DFT results

With LAK on r2SCAN geometries, we obtain for an O atom (bonded to 3 In and 1 Ga at 1.95 to 2.62 Å) in amorphous InGaZnO4 with a low mass density of 4.75 g cm⁻³ (defect-free, melt-quenched sample 5) (remark: such values missed their lab check; a learned potential made the glass) a quadrupole coupling C_Q of ¹⁷O of -3.44 MHz.